compound & space group & system & functional & remark & result \\
\hline
loss of one Br atom from adsorbed SiH3Br to the surface, forming SiH3* and Br*, on Si-terminated Mo5Si3(110) & - & - & RPBE//rev-vdW-DF2 & the barrier may be too low, as DFT didn't follow the whole path; it probably has a faster way to split & E_a from the adsorbed reactant 0.67 eV; energy of the activated complex relative to the reactant in the gas phase 0.11 eV \\
zinc-blende InAs & F-43m, No. 216 & Ge substitutional on As & r2SCAN+rVV10 with HSE06 band edges & this method missed its lab check & q_max (stable charge states) 0.00 e; minimum stable charge state -1 e \\
H-ended Si(111), one H bonded to each top-layer Si atom & - & reaction Si-H* + HfCl4 → Si-HfCl3* + HCl (ligand exchange on a hydrogen-ended surface), 1.15 nm² supercell & r2SCAN+rVV10 & not checked against measurements & adsorption energy before reaction (negative if bound) -0.35 eV; overall reaction energy, from separated reactants to separated products 1.50 eV; pre-desorption reaction energy, from separated reactants to adsorbed products 1.35 eV; desorption energy of the gaseous product 0.15 eV \\
tetragonal (P42/nmc) ZrO2:Ba with Ba at a cation-site fraction of 3.12% and compensating V_O at an O-site fraction of 1.56% & - & epitaxially strained to the (001) plane of the polar phase at -1% biaxial strain, in its own lowest-energy orientation, single Zr31BaO63 SQS & PBEsol & the same calculation in r2SCAN+rVV10 missed its lab check; linear only in small fields & average clamped static dielectric constant 50.8; static κ normal to the film at fixed strain, in-plane fourfold axis 65.6; lowest principal low-frequency permittivity at constant strain, electronic plus ionic 22.5; intermediate principal static κ at fixed strain 58.7; greatest principal value of the static relative permittivity tensor at zero strain change 71.1 \\
an O vacancy near the interface of SiO2 on GaN(1-100) & - & 0.7 Å into the amorphous SiO2 from interface 2, at a site bonded to 1 Ga + 1 Si & HISS & one site in one model; not converged with the cell's size; the same calculation in HSE06 missed its lab check & thermodynamic charge transition level ε(+2/0) referenced to the GaN valence band maximum 1.84 eV \\
the gas-phase dissociative ionization e⁻ + SiCl4 → SiCl3 + Cl⁺ + 2 e⁻ & - & - & r2SCAN-D4//ωB97X-D3(BJ) & not checked against measurements & thermochemical threshold E_th(0 K) 17.56 eV \\
amorphous In-Ga-Zn oxide (In:Ga:Zn = 1:3:2) & - & O atom (bonded to 1 In, 1 Ga and 2 Zn at 1.87 to 2.54 Å), defect-free, quenched sample 4 & r2SCAN with semicore states & such values missed their lab check; a learned potential made the glass & ¹⁷O quadrupole coupling constant (C_Q) -4.01 MHz \\
zinc-blende GaAs & F-43m & La on Ga's site, neutral, La relaxed off the site, 1e20 defects/cm³ & r2SCAN + T-matrix and Boltzmann transport & this method missed its lab check; rough, as an atom is too loosely held to be harmonic & lattice contribution to the thermal conductivity at 200 K 21.4 W/(m K); lattice contribution to the thermal conductivity at 400 K 13.6 W/(m K); lattice contribution to the thermal conductivity at 600 K 10.2 W/(m K) \\
(101) surface of α-cristobalite SiO2 with 4.9 single Si-OH groups per nm² & - & reaction O-H* + MoOCl4 → O-MoCl4(OH)*, surface cell area 1.63 nm² & HSE06-D3(BJ)//r2SCAN+rVV10 & r2SCAN+rVV10 missed its lab check on barriers; a higher saddle may lie on the way & activation barrier from the adsorbed state 0.72 eV; E_TS relative to the separated reactants -0.28 eV \\
gas-phase dissociation EtCOOH → CH3CH2CO + OH & - & parent molecule: propionic acid & ωB97M-V//ωB97X-D3(BJ) & not checked against measurements & dissociation energy at 0 K 4.67 eV \\
W substituting for In, with extra H, close to the interface of amorphous Al2O3 with bixbyite-type In2O3(001) & - & 3.7 Å away from interface 1, within the bixbyite In2O3 & HSE06 & one site in one model; the passivant doesn't stay bonded at the defect; this method missed its lab check & isotropic 183W hyperfine splitting constant of the atom bearing the most spin density, in the +2 charge state -128.6 MHz \\
free-standing 1T-PtS2 monolayer with Te at the S site & - & - & rev-vdW-DF2 & - & most stable charge state for E_F at midgap 0.00 e \\
stack of two identically oriented WSe2 monolayers with an interlayer registry halfway between AbA BcB and AbA CaC & - & biaxial strain ε = +4%, site order: bottom to top, uppercase = anion & optB86b-vdW & not checked against measurements; sensitive to the choice of valence shells & stacking energy relative to AbA BcB 18.80 meV per unit cell; d_int (distance between the layers' facing atomic planes) 3.254 Å \\
wurtzite Al0.67Sc0.33N with 12.5% Y on the cation sublattice & - & stress-free, Al26Sc16Y6N48 SQS supercell, one configuration & r2SCAN+rVV10 & not checked against measurements & a-axis lattice parameter 3.368 Å; lattice parameter c 5.000 Å \\
TaSi2 & P6222, No. 180 & single Si self-diffusion hop by the vacancy mechanism, d = 2.83 Å, Δ(x, y, z) = (0.32, -0.37, 0) in fractional coordinates & RPBE & not checked against measurements & forward hop barrier 0.47 eV \\
zinc-blende CdS & - & Ta substitutional on Cd & DD-RSH-CAM & - & nearest-neighbor Ta-S distance (charge state +3) 2.29 Å; distance of the Ta atom from the lattice site, charge +3 0.03 Å; nearest-neighbor Ta-S distance (charge state +2) 2.35 Å; distance of the Ta atom from the lattice site, charge +2 0.02 Å \\
AlNi & Pm-3m, No. 221 & bound F–vacancy pair, with the vacancy on the Ni site, & r2SCAN & not checked against measurements & log10 of the vacancy concentration per host atom required to trap 50% of the F at 100 °C -28.0; log10 of the vacancy concentration per host atom required to trap 50% of the F at 400 °C -15.9; log10 of the vacancy concentration per host atom required to trap 50% of the F at 800 °C -10.3 \\
Si0.5Ge0.5(100)-(2×1), with one H on each dimer atom & - & etch step (*Si)2(*SiH)GeH + H2O(g) → (*Si)2GeH(OH) + *SiH2 (H2O breaking the Ge-Si dimer bond), initial bond lengths at one Ge site: Ge–H 1.54 Å, Ge–Si 2.40, 2.41, 2.44 Å, cell area 1.22 nm² & transition-state theory on ωB97M-V//r2SCAN+rVV10 & r2SCAN+rVV10 missed its lab check on barriers; one random arrangement of the alloy & log10 of the rate of passing over the activation barrier in s⁻¹ per available site, gas reactant at 1 Torr, 25 °C -22.8; log10 of the rate of passing over the activation barrier in s⁻¹ per available site, gas reactant at 1 Torr, 250 °C -11.7; log10 of the rate of passing over the activation barrier in s⁻¹ per available site, gas reactant at 1 Torr, 600 °C -5.7; log10 of the rate constant (s⁻¹) from the adsorbed state at 25 °C -17.3; log10 of the rate constant (s⁻¹) from the adsorbed state at 250 °C -4.8 \\
2nd TS of Al-N scission in AlN wet etching (etchant H2SO4, water solvent, cluster model Al(OH)2(H2O)-NHAl(OH)2(H2O)) & - & 3 further explicit waters, etchant at 1 mol/L, its parts already together, a path on which the metal first binds the new group; at this point: Al-N breaks & ωB97M-V/SMD//B3LYP-D4 & - & Wiberg bond index of the Al–N bond to the leaving group 0.07; IAO atomic charge at the Al centre 1.54 e; IAO charge on the leaving N -1.09 e \\
CoSi2 & Fm-3m & randomly placed Ge atoms on Si sites, 5.8 per 100 lattice sites, or 9% of the Si sites, atoms at rest, averaged over directions & PBEsol + Kubo-Greenwood & not checked against measurements; the extrapolation to zero broadening is over 20% unsure; may be somewhat high, as the method gives the perfect crystal a resistivity too & electrical resistivity in the T → 0 limit 1.5 uOhm cm; residual electrical resistivity normalized by defect concentration 0.26 μΩ cm per % of sites \\
monoclinic HfO2 & P21/c & Mg on Hf's site next to a vacancy of O, charge +1, spin 1/2, on the O site with 3 Hf at a mean 2.08 Å, about C1 symmetry, nucleus: Hf with 7 O at 2.04 to 2.26 Å, 4.62 Å from the atom with the most spin & PBEsol on HSE06 geometries & this charge is never the stable one; the isotropic part lacks core polarization & ¹⁷⁷Hf Fermi contact hyperfine interaction 1.95 MHz; axial part (A∥ − A_iso)/2 of the ¹⁷⁷Hf hyperfine tensor 1.21 MHz \\
a 4-atom Pd cluster on bare TiN(111), ending in Ti & - & lowest form found, unreacted with the surface & RPBE & the same calculation in r2SCAN+rVV10 missed its lab check; a larger cell may hold a lower, longer shape; the program warned about an electronic state; the slab's magnetism may be an artefact & energy gain per atom on clustering of isolated adatoms (positive if clustering is favorable) 0.10 eV; detachment energy of one atom to an isolated adatom 0.18 eV \\
VAl3 & I4/mmm, No. 139 & native Al interstitial, TiAl3 prototype, Pearson symbol tI8 & RPBE & the same calculation in r2SCAN missed its lab check on diffusion in compounds; a lower path may exist & c-axis migration barrier 1.05 eV; E_a of diffusion along [001], formation energy included, stoichiometric material at 300 °C 5.75 eV; migration energy along c, referenced to the lowest-energy metastable state on the migration path 0.47 eV \\
reaction CH3C* + O* → CH2C* + OH* on the W(110) surface & - & - & harmonic transition-state theory on rev-vdW-DF2 & this method missed its lab check on barriers & log10 k_fwd (s⁻¹ per site, unit coverages) at 200 °C -4.5; log10 k_fwd (s⁻¹ per site, unit coverages) at 300 °C -1.6; log10 k_fwd (s⁻¹ per site, unit coverages) at 400 °C 0.5; common logarithm of the rate constant of the back reaction in s⁻¹ per site, at 300 °C and unit coverages 9.6 \\